Simulation summary

Pt2S2SeTe (Cm)
functional: HSEsol
density of states N(E) averaged over approximately E_F ± 0.4 eV: 0.104 states/eV per atom

La3Te2S (P-3m1), phosphorus at the tellurium position (PTe), 1/8 substitution
functional: DFT (r2SCAN)
density of states N(E) averaged over approximately E_F ± 0.4 eV: 0.580 states/eV per atom

niobium gallium carbide MAX phase, iron at the gallium position (FeGa), x_Fe = 25%
functional: HSEsol
density of states N(E) averaged over approximately E_F ± 0.4 eV: 0.328 states/eV per atom
spin polarization near the Fermi level: 0.63 %
net spin magnetisation per cell: 2.065 μB
highest spin magnetic moment among all atomic sites: 3.028 μB

HfRu3C (Pm-3m), Zr substituting for Hf, 1 in 8
functional: DFT-PBEsol
density of states N(E) averaged over approximately E_F ± 0.4 eV: 0.322 states/eV per atom